Computed values

* KRb3Sr4As4 (I4mm): hybrid DFT (HSE06) density 3.313 g cm⁻³, avg. NN distance rNN 3.207 Å, a-axis length 7.718 Å, cell parameter along the c axis 15.91 Å, mean bond length at the As site for 5-fold coordination 3.174 Å
* orthorhombic CoIrMoW (Pmmm, No. 47): DFT (r2SCAN) density 15.91 g cm⁻³, avg. NN distance rNN 2.688 Å, a-axis length 3.797 Å, b-axis lattice constant 3.804 Å, cell parameter along the c axis 3.836 Å, average of the 12 shortest interatomic distances from the Co site 2.696 Å
* ThSi2-type Si₂Y, under uniaxial strain of -3% in the [100] direction: DFT (PBEsol) electronic DOS in a window of about ±0.2 eV centered on the Fermi energy 0.378 states/eV per atom, σ (uniaxial, tension positive) -2.666 GPa
* Fr2MoOI5 (I4mm), -1.5% uniaxial strain along [110]: DFT (PBEsol) (remark: not the ground state) max. atomic spin moment ms 0.415 Bohr magnetons, strain energy 0.280 meV/atom, σ (uniaxial, tension positive) -0.149 GPa
* trigonal F₆InNaSn (P312, No. 149): hybrid DFT (HSE06) elastic stiffness constant C13 13.69 GPa, elastic stiffness constant C33 21.97 GPa, elastic stiffness constant C44 7.09 GPa, Voigt-Reuss-Hill Poisson ratio ν_VRH 0.341, longitudinal acoustic velocity (polycrystalline average) 2.915 km s⁻¹, transverse sound velocity vt of the polycrystalline aggregate 1.433 km s⁻¹
* monoclinic ordered La₂Cr₂Se₀.₅S₀.₅ (C2/m, No. 12): DFT (PBEsol) (remark: not the ground state; doubtful) ΔHf -0.4 eV per atom
* Ca3Sn2O7 (Cmmm): DFT (r2SCAN) directional harmonic mean hole mass ⟨1/mh*⟩⁻¹ 1.099 m₀
* rhombohedral ordered ZrS₀.₅Se₀.₅Te (R3m, No. 160): rVV10 calculated Eg^dir 0.675 eV
* hexagonal AuGaV (P-62m, No. 189): optB86b-vdW+SOC (remark: not the ground state) magnetization M 0.8 μB/atom
* orthorhombic BGaNP (Pmc2₁, No. 26), under uniaxial strain of -2.4% in the [100] direction: GW (G0W0@r2SCAN) calculated band-gap energy 1.3 eV
* rhombohedral Cl₃Ge (R-3, No. 148), lattice parameters set to SiCl₃ values: PET-OMAD-S+D3(BJ) (machine-learned potential) lowest zone-centre optic mode frequency (negative when imaginary) 35.70 1/cm
* rhombohedral Al₄As₄CdTe (R3m, No. 160): DFT (PBEsol) ΔHf -0.4 eV per atom
* L12 HfPt₃: DFT (r2SCAN) electronic DOS in a window of about ±0.2 eV centered on the Fermi energy 0.059 states/eV per atom
* cubic AuLaSn (F-43m, No. 216): DFT (LDA) calculated Eg^dir 0.429 eV
* monoclinic ordered Ga₀.₅Al₀.₅BN₂ (Pm, No. 6), (010)-plane biaxial strain: +3%: LAK volume per atom 9 Å^3/atom
* tetragonal In₂ZnZr₃ (P4/mmm, No. 123): DFT (PBEsol) (remark: without LO-TO splitting) maximum zone-center phonon frequency (no LO-TO splitting) 197 1/cm